Calculated properties

* Al6AsP5 [No. 8], uniaxially strained by +2% along [001]: LAK harmonic average of the effective mass of holes over crystal directions 0.376 m₀
* ZnN6 [C2], -1% biaxial strain in the (001) plane: AM05 harmonic average of the effective mass of holes over crystal directions 2.063 m₀